BaIn6Si2 (space group P4/mmm, #123) by DFT (PBEsol) => minimum optical phonon frequency ω_min at the Γ point (imaginary modes negative) 29.19 cm^-1
RuCu3Ti5 (space group I-4m2, #119) by PET-OMat-S (machine-learned potential) => E_form 0.3 eV/atom
Mo4Zr (space group I4/m, #87) by r2SCAN meta-GGA => mass density 9.437 g/cm^3, mean NN distance 2.754 Å, a-axis length 7.229 Å, unit-cell parameter c 3.199 Å, ⟨d⟩ from the Mo site to its 14 NNs 2.971 Å
YAl5B2N8 (space group P3m1) by HSE06 hybrid DFT => calculated Eg^dir 3.116 eV
ordered HgSe0.125Te0.875 (space group Pmm2, #25) by r2SCAN meta-GGA => volume per atom 35 Å^3/atom
Sc6Co3AsP2 (space group C2, #5) by PET-MAD-S 1.6 (machine-learned potential) => volume per atom 17 Å^3/atom
C3H5AuFAs (space group P21/m, #11) by HISS => calculated band gap 0.0 eV
PdSi2 (space group C2/m, #12) by LAK => DOS within ~0.2 eV of EF 0.244 states/eV per atom
Li10Zn4O9 (space group P42/nmc, #137), (001) biaxial strain, ε = +1% by r²SCAN+D3(BJ)-ATM => effective mass of electrons 0.52 m0
cobalt monoarsenide (space group P63/mmc, #194) by PET-OMat-S (machine-learned potential) => E_form -0.3 eV/atom; vs experimental value: CoAs (Pnma): formation enthalpy = -0.295 eV/atom
TiPtS2Se2 (space group P-3m1, #164) by rev-vdW-DF2 => DOS within ~0.4 eV of EF 0.323 states/eV per atom
CoAu3In4 (space group P-3m1, #164) by DFT-LDA => minimum optical phonon frequency ω_min at the Γ point (imaginary modes negative) 59.56 cm^-1
ordered Ga0.2Al0.8As0.8Sb0.2 (space group Imm2, #44) by MACE-MPA-0 (machine-learned potential) => elastic-constant Debye temperature TD 320.0 K
Zr2TaS6 (space group C2/m, #12) by HSE06 hybrid DFT => calculated band gap 0.0 eV
Ge2SnSi3C6 (space group P1, #1) by SOGGA => volume per atom 12 Å^3/atom
Mo2CrRuN4 (space group P3m1, #156), P3m1 ordered phase, 9% dissimilar pairs by HSE12s => calculated band gap 0.0 eV
ZrRu3N4 (space group Cmmm, #65), at p = 12 GPa by optB86b-vdW => DOS within ~0.2 eV of EF 0.915 states/eV per atom
NiSiP2 (space group P-4m2, #115), +1% biaxial strain in (001), no Poisson relaxation by PBEsol+DMFT => max. long-lived d moment (PM state) 0.092 μB, maximum equal-time d-shell moment 1.025 μB, QP mass enhancement 1.247
alpha-nickel(II) molybdate by r2SCAN meta-GGA => effective mass of electrons 2.07 m0
Ba2UP2O10 (space group C2/m, #12), (100) biaxial strain, ε = +2.25% by DD-PBE0 => calculated Eg^dir 6.286 eV
BaCa2Ag3O6 (space group C2/m, #12) by DFT (PBEsol) => minimum optical phonon frequency ω_min at the Γ point (imaginary modes negative) -96.41 cm^-1
GaAl2N2As (space group P3m1, #156), (10-10) biaxial strain, ε = -0.75% by DFT (PBEsol) => calculated band gap 0.0 eV
Zr4N2O5 (space group I4cm, #108), (110) biaxial strain, ε = -1% by HSE06 hybrid DFT => calculated Eg^dir 3.743 eV
TiVHf2S8 (space group P-3m1, #164) by rVV10 => E_form -1.4 eV/atom
TaWO5 (space group C2/c, #15) by r2SCAN meta-GGA => volume per atom 12 Å^3/atom
SrSnF6 (space group R-3m, #166) by DFT-LDA (remark: doubtful: the cell is unstable against strain in DFT) => elastic stiffness coefficient c44 24.26 GPa, Poisson's ratio (Voigt–Reuss–Hill average) 0.349, aggregate compressional wave velocity VP 5.098 km/s, polycrystalline transverse sound velocity 2.455 km/s, elastic-constant Debye temperature TD 351.6 K
wurtzite InN (space group P63mc), +3% shear strain between [11-20] and [1-100] by r2SCAN meta-GGA => strain energy per atom 2.476 meV per atom, stress in shear 1.688 GPa
Ba2Ga7Sn (space group P-4m2, #115) by optPBE-vdW => volume per atom 25 Å^3/atom
Ni12AlP3 (space group P4/mmm) by r2SCAN meta-GGA => volume per atom 10 Å^3/atom
Sr2CuInO3S (space group P4/nmm) by HSE06 hybrid DFT => volume per atom 16 Å^3/atom
SrCd5P4 (space group P-3m1) by r2SCAN meta-GGA => calculated Eg^dir 0.725 eV
LaNiGe (space group P63/mmc, #194) by MGGAC => DOS within ~0.2 eV of EF 0.999 states/eV per atom